{"compound": "(10-10) N3 Nb1 Ta2 surface", "space_group": "P-62m, no. 189", "system": "9.0 Å thick", "method": "PBE", "remark": "doubtful: it includes the strain energy of another functional's geometry", "E_surf [J m-2]": 3.28}
{"compound": "bismuth arsenide", "space_group": "R3m, no. 160", "system": "neutral B interstitial defect, As-rich environment, 32 atoms per supercell", "method": "r²SCAN", "E_f [eV]": 2.92}
{"compound": "Pb5S4Se", "space_group": "Immm", "system": "(100) surface, 4.3 Å film", "method": "AM05", "remark": "doubtful: it includes the strain energy of another functional's geometry", "E_surf [J m-2]": 0.23}
{"compound": "HfSn2Te3S2Se", "system": "sheet", "method": "PBEsol", "D(E) averaged from about 0.4 eV below to about 0.4 eV above E_F [states/eV per atom]": 0.259, "enthalpy of mixing from the two-dimensional end members HfSn2S5Se and HfSn2Te5Se of the same structure type [meV per atom]": -19.14}
{"compound": "Co2 O5 Sr2", "space_group": "P4/mmm, no. 123", "method": "PBEsol", "unit-cell parameter a [Å]": 5.428, "length of lattice vector c [Å]": 3.647}
{"compound": "InGaSbAs", "space_group": "P3m1", "system": "(11-20) surface, 8.6 Å film", "method": "PBEsol", "mean nearest-neighbour distance [Å]": 2.559, "film thickness measured between the outermost atomic centers [Å]": 7.590, "shortest interatomic contact [Å]": 2.452}
{"compound": "Al1 Ga1 N1 P1", "space_group": "P222_1, no. 17", "method": "PET-OMAD-S (machine-learned potential)", "formation energy [eV/atom]": -0.53}
{"compound": "L12 PdCu3", "space_group": "Pm-3m", "method": "PET-OMat-S (machine-learned potential)", "formation energy [eV/atom]": -0.11}